| crystal | space group | case | functional | remark | result |
|---|---|---|---|---|---|
| SrPdAuSn₂ (100) surface | P4/nmm, no. 129 | 7.0 Å thick film | HSEsol | - | density of states within about 0.2 eV of the Fermi level 0.381 states/eV per atom |
| Ag2CuAl2 | R-3m | (10-11) surface, 9.9 Å film | r²SCAN | - | mean distance to the nearest neighbour 2.528 Å; distance between the film's outermost nuclei 8.911 Å; shortest distance between two atoms 2.433 Å |
| Np4S3O | Pm-3m | - | r²SCAN | - | density of states within about 0.4 eV of the Fermi level 1.248 states/eV per atom; spin polarisation near the Fermi level 62.96 %; largest spin moment on one atom 3.698 μB |
| LaVO₄ (lanthanum vanadate) | P2₁/c, no. 14 | S substitutional on O (S_O) (site 2 of 4), sublattice concentration 1/16 | DFT-LDA | doubtful: it includes the strain energy of another functional's geometry | substitution energy 3.57 eV |